DFT results

Crystal  Space group  System  Functional  Average nearest-neighbor distance [angstrom]  Slab thickness between the outermost nuclei [angstrom]  Minimum nearest-neighbour distance [angstrom]
Sn3Sb2As  I4/mmm  (100) surface, 8.5 Å film  DFT (r2SCAN)  2.868  7.238  2.706